{"compound": "gaseous Zn(SiMe3)2⁺", "system": "doublet, cation of: bis(trimethylsilyl)zinc", "method": "ωB97X-D3(BJ)", "distance from central Zn to ligand Si [angstrom]": 2.508, "angle between two Zn–Si bonds [degrees]": 179}
{"compound": "gaseous Zn(SiCl3)Cl⁻", "system": "doublet, anion of: chloro(trichlorosilyl)zinc", "method": "ωB97X-D3(BJ)", "r(Zn-Si) [angstrom]": 2.468, "distance from central Zn to ligand Cl [angstrom]": 2.255, "angle subtended at Zn by Cl and Si [degrees]": 119}
{"compound": "gaseous [Zn(SiMe3)2]2", "method": "PBE0-D3(BJ)", "Zn-Si bond distance, center to ligand [angstrom]": 2.400, "intrinsic atomic orbital charge on the central Zn [e]": 0.90, "Bader charge of the central Zn atom [e]": 0.18, "r(M···M) between the two central atoms [angstrom]": 2.559}